Simulation summary

rVV10 gives C5Cl8F4N2O (#15) (remark: without LO-TO splitting) a top zone-centre optical mode of 1033 1/cm.

PET-MAD-S 1.6 (machine-learned potential) gives Mg5HgSSe5 (R3) (remark: without LO-TO splitting) a top zone-centre optical mode of 315 1/cm.

PET-OMat-S (machine-learned potential) gives Si5Ge4Sn (#44) (remark: without LO-TO splitting) a top zone-centre optical mode of 461 1/cm.

SevenNet-l3i5 (machine-learned potential) gives RbPdF6 (#166) (remark: without LO-TO splitting) a top zone-centre optical mode of 590 1/cm.

PET-OMat-S (machine-learned potential) gives BaAu2P2 (#139) (remark: without LO-TO splitting) a top zone-centre optical mode of 259 1/cm.

PET-OMat-S (machine-learned potential) gives Ba2CoAuN (P4/mmm) (remark: without LO-TO splitting) a top zone-centre optical mode of 719 1/cm.

hybrid DFT (HSE06) predicts that TiV2W (#71) (remark: without LO-TO splitting) has a top zone-centre optical mode of 283 1/cm.

hybrid DFT (HSE06) gives V3Pb (#63) (remark: without LO-TO splitting) a top zone-centre optical mode of 306 1/cm.

DFT (PBEsol) predicts that LiF2H (R-3m) (+4.5% biaxial strain in the (11-20) plane) (remark: without LO-TO splitting) has a top zone-centre optical mode of 1722 1/cm.

MACE-MPA-0 (machine-learned potential) gives CsRb3Mn2Sb4 (#38) (remark: without LO-TO splitting) a top zone-centre optical mode of 206 1/cm.

PET-OMat-S (machine-learned potential) gives Zn6Sn (R-3m) (remark: without LO-TO splitting) a top zone-centre optical mode of 171 1/cm.

DFT (PBEsol) gives Pb2Cu2ZnO2S2 (#139) (remark: without LO-TO splitting) a top zone-centre optical mode of 519 1/cm.

DFT (PBEsol) gives HfMnPt2 (#123) (remark: without LO-TO splitting) a top zone-centre optical mode of 223 1/cm.

rVV10 predicts that C18H8N4O2 (#12) (remark: without LO-TO splitting) has a top zone-centre optical mode of 3099 1/cm.

PET-OMat-S (machine-learned potential) predicts that MgNi2O3 (#65) (remark: without LO-TO splitting) has a top zone-centre optical mode of 709 1/cm.

PET-OMAD-S (machine-learned potential) gives TiPd2Al (P63/mmc) (remark: without LO-TO splitting) a top zone-centre optical mode of 345 1/cm.

DFT (PBEsol) gives In2Ga2AsSb3 (#156) (remark: without LO-TO splitting) a top zone-centre optical mode of 212 1/cm.

EAM (force field) gives Ni5Ag3 (#25) (remark: without LO-TO splitting) a top zone-centre optical mode of 242 1/cm.

rev-vdW-DF2 predicts that montroydite (HgO) (-1.5% [100] uniaxial strain) (remark: without LO-TO splitting) has a top zone-centre optical mode of 547 1/cm.

MACE-MPA-0 (machine-learned potential) gives NbSe2 (#88) (remark: doubtful; without LO-TO splitting) a top zone-centre optical mode of 230 1/cm.

DFT (PBEsol) gives Zr3SiN (#63) (remark: without LO-TO splitting) a top zone-centre optical mode of 565 1/cm.

MACE-MPA-0 (machine-learned potential) predicts that Th2ZrO6 (#164) (remark: without LO-TO splitting) has a top zone-centre optical mode of 592 1/cm.

DFT (PBEsol) predicts that Y4Ru4Ga (#12) (remark: without LO-TO splitting) has a top zone-centre optical mode of 247 1/cm.

PET-OMat-S (machine-learned potential) predicts that Ta2W3N5 (#38) (remark: without LO-TO splitting) has a top zone-centre optical mode of 574 1/cm.